Computed values

Q: What does DFT (PBE) give for the (100) surface of Ni2Cu5 (C2/m) (4.0 Å thick film)?
A: The average distance from each atom to its closest neighbor is 2.436 Å, the extent of the slab's atomic coordinates along the surface normal is 3.115 Å and the minimum atomic pair distance r_min is 2.348 Å.